crystal & symmetry & theory & result \\
\hline
SrScBi2 & No. 166 & r²SCAN+rVV10 & interband ε2 (3 eV) 7.1; interband ε2 (5 eV) 8.0 \\
AgSb & P-1 & DFT-r2SCAN & interband ε2 (3 eV) 16; interband ε2 (5 eV) 5.3 \\
Ba2Au2Sn3 & No. 63 & DFT-r2SCAN & interband ε2 (0.5 eV) 26; interband ε2 (0.75 eV) 25; interband ε2 (1 eV) 17; interband ε2 (1.25 eV) 21; interband ε2 (1.5 eV) 22; interband ε2 (2 eV) 19 \\
In4BiTe2 & I41/amd & r²SCAN+rVV10 & interband ε2 (0.5 eV) 62; interband ε2 (0.75 eV) 40; interband ε2 (1 eV) 29; interband ε2 (1.25 eV) 24; interband ε2 (1.5 eV) 21; interband ε2 (2 eV) 23 \\
LaNiZn4 & No. 187 & DFT-r2SCAN & interband ε2 (3 eV) 11; interband ε2 (5 eV) 7.0 \\
Mg4Cu3 & No. 191 & DFT-r2SCAN & interband ε2 (3 eV) 5.3; interband ε2 (5 eV) 2.6 \\
Ru2PdGa4 & I4/mmm & DFT-r2SCAN & interband ε2 (3 eV) 11; interband ε2 (5 eV) 7.5 \\
Sc4SnCSb & No. 63 & DFT-r2SCAN & interband ε2 (0.5 eV) 17; interband ε2 (0.75 eV) 16; interband ε2 (1 eV) 20; interband ε2 (1.25 eV) 15; interband ε2 (1.5 eV) 13; interband ε2 (2 eV) 16 \\
Ni5Cu4 & No. 139 & DFT-r2SCAN & interband ε2 (3 eV) 11; interband ε2 (5 eV) 5.0 \\
TiAl2Si & No. 139 & DFT-r2SCAN & interband ε2 (0.5 eV) 12; interband ε2 (0.75 eV) 21; interband ε2 (1 eV) 37; interband ε2 (1.25 eV) 43; interband ε2 (1.5 eV) 29; interband ε2 (2 eV) 34 \\
BaRhSn4 & No. 63 & DFT-r2SCAN & interband ε2 (3 eV) 12; interband ε2 (5 eV) 6.1 \\
Ti6Ni16Ge7 & Fm-3m & DFT-r2SCAN & interband ε2 (3 eV) 18; interband ε2 (5 eV) 7.3 \\
BaIr2P2 & No. 15 & DFT-r2SCAN & interband ε2 (3 eV) 11; interband ε2 (5 eV) 7.2 \\
La5Pd2Au5 & No. 12 & DFT-r2SCAN & interband ε2 (3 eV) 8.8; interband ε2 (5 eV) 7.2 \\
Ca2Pd6Ge & C2/m & DFT-r2SCAN & interband ε2 (3 eV) 9.9; interband ε2 (5 eV) 5.4 \\
Sc3ZrPt12 & No. 123 & DFT-r2SCAN & interband ε2 (0.5 eV) 16; interband ε2 (0.75 eV) 24; interband ε2 (1 eV) 18; interband ε2 (1.25 eV) 18; interband ε2 (1.5 eV) 20; interband ε2 (2 eV) 34 \\
Cu2PdAsSe4 & No. 82 & DFT-r2SCAN & interband ε2 (3 eV) 7.9; interband ε2 (5 eV) 5.2 \\
ordered Sr0.75Ca0.25Pd2 & No. 160 & DFT-r2SCAN & interband ε2 (3 eV) 9.9; interband ε2 (5 eV) 5.1 \\
LaNbPO & No. 129 & DFT-r2SCAN & interband ε2 (3 eV) 7.9; interband ε2 (5 eV) 11 \\
SrPdAgSb2 & No. 119 & r²SCAN+rVV10 & interband ε2 (3 eV) 11; interband ε2 (5 eV) 6.8 \\
Mg4RhIrGe2 & No. 187 & DFT-r2SCAN & interband ε2 (3 eV) 9.4; interband ε2 (5 eV) 7.9 \\
AgZn3 & No. 44 & DFT-r2SCAN & interband ε2 (0.5 eV) 35; interband ε2 (0.75 eV) 15; interband ε2 (1 eV) 12; interband ε2 (1.25 eV) 8.6; interband ε2 (1.5 eV) 12; interband ε2 (2 eV) 28 \\
NaCl-type holmium monotelluride & - & r²SCAN+rVV10 & interband ε2 (3 eV) 2.0; interband ε2 (5 eV) 9.0 \\
LaMgAg & No. 187 & DFT-r2SCAN & interband ε2 (0.5 eV) 94; interband ε2 (0.75 eV) 70; interband ε2 (1 eV) 53; interband ε2 (1.25 eV) 35; interband ε2 (1.5 eV) 33; interband ε2 (2 eV) 11 \\